Compound	Space group	Functional	Result
Ti3MnRh2Ga3	No. 189	r²SCAN	resistivity times mean free path along worst axis 24.4 ×10⁻¹⁶ Ω m²
Sc4GaCSb	No. 63	r²SCAN	mean Bader charge (Sc) 1.55 e; mean Bader charge (Ga) -2.06 e; mean Bader charge (C) -2.26 e; mean Bader charge (Sb) -1.90 e